Crystal; System; Theory; Remark; Result
(10-10)-oriented 180° domain wall in AlN with the wurtzite structure; zigzag inversion domain boundary of IDB* type, (0001) biaxial strain of -2%; HSE06 on r2SCAN+rVV10 geometries; "not checked against measurements; small changes of the gap are unreliable"; "calculated band gap (of a single domain, on the supercell's k-mesh) 6.02 eV; calculated band gap (with the walls, on the supercell's k-mesh) 5.93 eV; valence-band offset relative to a single domain 0.06 eV; conduction band edge relative to a single domain's -0.03 eV"
wurtzite Al0.67Sc0.33N with substitutional Be (2.08% of cations) and substitutional O (2.08% of anions); stress-free, Al31Sc16BeN47O SQS supercell, one configuration; r2SCAN+rVV10; the same calculation in HSE06 missed its lab check; calculated band gap (counting any defect levels) 3.70 eV
t-HfO2:Sm (P42/nmc) with 12.5% Sm on the cation sublattice and 3.12% charge-compensating V_O on the O sublattice; stress-free, Hf28Sm4O62 SQS supercell, one configuration; HSE06; "not checked against measurements; the tetragonal cell is distorted, and is tetragonal only on average; nearer to cubic than to tetragonal; 4f levels left out"; calculated band gap (counting any defect levels) 5.96 eV
layered hexagonal (held flat) Al0.75Sc0.25N with Zn on 6.25% of the cation sites and compensating vacancies on 2.08% of the N sites; stress-free, one quasi-random Al33Sc12Zn3N47 cell; HSE06 on r2SCAN+rVV10 geometries; this method missed its lab check; calculated band gap (counting any defect levels) 1.71 eV